Simulation summary

At the HSE level, a substitutional Al impurity at the Ge site neighboring a substitutional N impurity at the O site in argutite (GeO2) shows a binding energy E_b (Fermi level in the middle of the gap, positive means attraction) of -0.20 eV, a binding energy E_b (Fermi level at the conduction band minimum, positive means attraction) of -1.00 eV and a binding energy E_b (neutral pair from neutral constituents, positive means attraction) of 0.12 eV.
According to r2SCAN with HSE06 band edges, Ca on Zn's site in CaZn2As2 [P-3m1] (in the growth that favours it most) has a formation energy at the VBM for charge state 0 of 1.11 eV.
At the HSE level, Cd on In's site next to O on P's site in zinc-blende InP [F-43m] (remark: shallow levels aren't counted) shows an equilibrium charge state over the whole gap of 0 e.
At the r²SCAN level, a Hf-site vacancy neighboring H at an interstitial site in hafnon (HfSiO4) shows a metastable (0/-1) charge transition level above the VBM of 0.45 eV, a metastable (-1/-2) charge transition level above the VBM of 0.94 eV and a metastable (-2/-3) charge transition level above the VBM of 0.99 eV.
According to r2SCAN with HSE06 band edges, a substitutional Li impurity at the Sr site in celestite (SrSO4) (remark: further charges may be stable) has a ZPL of the conduction-band-to-defect transition (initial charge state 0) of 6.44 eV, a lattice reorganization energy λ (e⁻ capture, initial q = 0) of 1.59 eV, a ⟨ħω⟩ (e⁻ capture, initial q = 0) of 76 meV, a lower bound on the Huang–Rhys factor S for electron capture in charge state 0 of 21.0, a classical barrier height E_b for radiationless electron capture at defect charge 0 of 3.71 eV and an emission peak energy for radiative electron capture in charge state 0 of 4.85 eV.
At the r2SCAN with HSE06 band edges level, N on O's site in Ge(TeO3)2 [P21/c] (site 4e at 0.29 0.15 0.99) shows a number of singly occupied orbitals in the +3 charge state of 0.00, a number of singly occupied orbitals in the +1 charge state of 0.00, a number of singly occupied orbitals in the 0 charge state of 1 and a number of singly occupied orbitals in the -1 charge state of 0.00.
At the r2SCAN+rVV10 level, a random alloy of AgInTe0.75Se1.25 [I-42d] shows a formation energy of -0.4 eV/atom.
According to r²SCAN, the (001) surface of Y5MgCu4 [P4/mmm] (ending in Y over Cu and, on the other side, ending in Mg over Y) has an average surface energy of 0.93 J/m² and a mean tensile surface stress τ (in-plane average) of 1.0 N/m.